First-principles data

rev-vdW-DF2 gives the reaction cyclo[CCCHCHCH]* → CHCHCHCC* on Mo/N-terminated β-Mo2N(001) (remark: this method missed its lab check) an intrinsic activation energy of the surface step, from the adsorbed reactant of 1.26 eV.

r2SCAN+rVV10//rev-vdW-DF2 predicts that the reaction CH* → C* + H* on Mo(321) (remark: the same calculation in rev-vdW-DF2 missed its lab check) has an intrinsic activation energy of the surface step, from the adsorbed reactant of 0.78 eV.

rev-vdW-DF2 predicts that the reaction CH3CH(O)CHN(CH2)CH2* → CH3CHCHN(CH2)CH2* + O* on Si-terminated NiSi2(111) (remark: this method missed its lab check) has an intrinsic activation energy of the surface step, from the adsorbed reactant of 1.05 eV.

rev-vdW-DF2 gives the reaction Hdmpd* → dmpd* + H* on Ru(10-15) (Hdmpd: 2,4-dimethyl-1,3-pentadiene, dmpd: 2,4-dimethylpentadienyl) (remark: this method missed its lab check) an intrinsic activation energy of the surface step, from the adsorbed reactant of 0.18 eV and an E$_{TS}$ relative to the gas-phase reactant of -3.05 eV.

RPBE//rev-vdW-DF2 predicts that the RuO$_4$* ⟶ RuO$_3$* + O* dissociation on the mixed Ru/Si-terminated (110) facet of RuSi (CsCl type) (remark: the surface itself rearranges; a reactant or product has no intact minimum) has an intrinsic activation energy of the surface step, from the adsorbed reactant of 0.84 eV and an E$_{TS}$ relative to the gas-phase reactant of -2.31 eV.

r2SCAN+rVV10//rev-vdW-DF2 gives the reaction cyclo[CH2CH2CH2CH2CH2]* → cyclo[CH2CH2CH2CH2CH]* + H* on Si-terminated TiSi(210) (axes b < c < a) (remark: the same calculation in rev-vdW-DF2 missed its lab check) an intrinsic activation energy of the surface step, from the adsorbed reactant of 1.00 eV and an E$_{TS}$ relative to the gas-phase reactant of 0.45 eV.

RPBE//rev-vdW-DF2 gives the reaction Ta(N(CH3)2)5(NH2)* → Ta(N(CH3)2)5* + NH2* on N-terminated ε-TaN(10-11) an intrinsic activation energy of the surface step, from the adsorbed reactant of 0.66 eV.

optB88-vdW//rev-vdW-DF2 gives the reaction ZrI4* → ZrI3* + I* on Si-terminated ZrSi2(021) (axes c < a < b) (remark: the same calculation in rev-vdW-DF2 missed its lab check) an intrinsic activation energy of the surface step, from the adsorbed reactant of 0.10 eV and an E$_{TS}$ relative to the gas-phase reactant of -2.16 eV.

RPBE//rev-vdW-DF2 predicts that Ti(NH$_3$)F* dissociation to Ti(NH$_3$)* + F* on the TiN(100) surface exposing both N and Ti (remark: the top lies below the separated reactants or products) has an intrinsic activation energy of the surface step, from the adsorbed reactant of 0.71 eV.

RPBE//rev-vdW-DF2 gives the reaction CCCHCCHO* → CCCHCCO* + H* on Cu(111) an intrinsic activation energy of the surface step, from the adsorbed reactant of 1.08 eV.

optB88-vdW//rev-vdW-DF2 predicts that CH$_3$OH* dissociation to CH$_3$O* + H* on the NiAl(110) surface exposing both Al and Ni (remark: the same calculation in rev-vdW-DF2 missed its lab check) has an intrinsic activation energy of the surface step, from the adsorbed reactant of 0.53 eV and an E$_{TS}$ relative to the gas-phase reactant of -0.22 eV.

rev-vdW-DF2 gives SiH$_3$CH$_3$(ads) → SiH$_2$CH$_3$(ads) + H(ads) on HfSi(210) (Si termination, b < c < a setting) (remark: this method missed its lab check) an intrinsic activation energy of the surface step, from the adsorbed reactant of 0.19 eV and an E$_{TS}$ relative to the gas-phase reactant of -1.07 eV.

rev-vdW-DF2 predicts that the reaction Ti(N(CH3)2)2Cl2* → Ti(N(CH3)2)2Cl* + Cl* on Si-terminated C54-TiSi2(111) (remark: this method missed its lab check) has an intrinsic activation energy of the surface step, from the adsorbed reactant of 0.85 eV and an E$_{TS}$ relative to the gas-phase reactant of -0.88 eV.

optB88-vdW//rev-vdW-DF2 predicts that the elementary step WOF* + * → WF* + O* on W(110) (remark: the same calculation in rev-vdW-DF2 missed its lab check) has an intrinsic activation energy of the surface step, from the adsorbed reactant of 0.88 eV.

rev-vdW-DF2 predicts that the reaction SiCl* → Cl* + Si* on Si-terminated tetragonal MoSi2(112) (remark: this method missed its lab check; the surface itself rearranges; the saddle has no imaginary mode on a rigid slab; the saddle is mainly another motion than the bond's breaking) has an intrinsic activation energy of the surface step, from the adsorbed reactant of 0.30 eV.

RPBE//rev-vdW-DF2 gives the reaction CH3CH2CH3* → CH3CH2CH2* + H* on Al-terminated Al3Ta(110) (remark: the reactant is unbound in this method, so this means little) an intrinsic activation energy of the surface step, from the adsorbed reactant of 1.85 eV.